unimolecular gas-phase decomposition of ZrCl(NH2)3 to ZrCl(NH2)2 + NH2 by B2GP-PLYP-D3(BJ)//ωB97X-D3(BJ) (remark: not checked against measurements) -> bond dissociation energy at 0 K 4.27 eV